Computed values

When orthorhombic NaCdAlF6 (space group Pnma, No. 62) (300 K) is calculated with r²SCAN, the a-axis lattice thermal conductivity of a single 100 nm grain is 1.2 W/mK, the grain-interior phonon thermal conductivity parallel to b at 100 nm grain size is 2.9 W/mK and the grain-interior phonon thermal conductivity parallel to c at 100 nm grain size is 1.1 W/mK.
When orthorhombic CsLuCdTe3 (space group Cmcm, No. 63) (300 K) is calculated with r²SCAN+rVV10, the a-axis lattice thermal conductivity of a single 100 nm grain is 1.3 W/mK, the grain-interior phonon thermal conductivity parallel to b at 100 nm grain size is 0.38 W/mK and the grain-interior phonon thermal conductivity parallel to c at 100 nm grain size is 0.97 W/mK.
When MnGa2TeO8 (space group Cmmm) (at 600 K) is calculated with r²SCAN+U, the a-axis lattice thermal conductivity of a single 100 nm grain is 8.0 W/mK, the grain-interior phonon thermal conductivity parallel to b at 100 nm grain size is 4.1 W/mK and the grain-interior phonon thermal conductivity parallel to c at 100 nm grain size is 9.4 W/mK.
When triclinic Sr3Ga3N5 (space group P-1, No. 2) (600 K) is calculated with r²SCAN, the a-axis lattice thermal conductivity of a single 100 nm grain is 1.6 W/mK, the grain-interior phonon thermal conductivity parallel to b at 100 nm grain size is 1.5 W/mK and the grain-interior phonon thermal conductivity parallel to c at 100 nm grain size is 1.7 W/mK.
When tetragonal CuHg2GaS4 (space group I-4, No. 82) (300 K) is calculated with r²SCAN, the a-axis lattice thermal conductivity of a single 100 nm grain is 0.70 W/mK, the grain-interior phonon thermal conductivity parallel to b at 100 nm grain size is 0.70 W/mK and the grain-interior phonon thermal conductivity parallel to c at 100 nm grain size is 0.57 W/mK.
We ran r²SCAN on monoclinic Mg3MnS4 (space group P2/c, No. 13) (600 K) and found that its a-axis lattice thermal conductivity of a single 100 nm grain is 2.1 W/mK, its grain-interior phonon thermal conductivity parallel to b at 100 nm grain size is 2.1 W/mK and its grain-interior phonon thermal conductivity parallel to c at 100 nm grain size is 2.2 W/mK.
We ran r²SCAN+U on trigonal Ba3Bi2FeO9 (space group P-3m1, No. 164) (300 K) (remark: metallic, and in good metals electrons carry most of the heat; the lattice part leaves out scattering by electrons, so may be too high) and found that its a-axis lattice thermal conductivity of a single 100 nm grain is 2.2 W/mK, its grain-interior phonon thermal conductivity parallel to b at 100 nm grain size is 2.2 W/mK and its grain-interior phonon thermal conductivity parallel to c at 100 nm grain size is 1.9 W/mK.
When trigonal CaScIrO6 (space group P-31c, No. 163) (300 K) is calculated with r²SCAN, the a-axis lattice thermal conductivity of a single 100 nm grain is 3.6 W/mK, the grain-interior phonon thermal conductivity parallel to b at 100 nm grain size is 3.6 W/mK and the grain-interior phonon thermal conductivity parallel to c at 100 nm grain size is 2.2 W/mK.